{"compound": "FrCrTe2", "space_group": "No. 166", "system": "keeping the FrCrSe2 lattice", "method": "MS2", "net magnetization [μ_B/atom]": 0.8}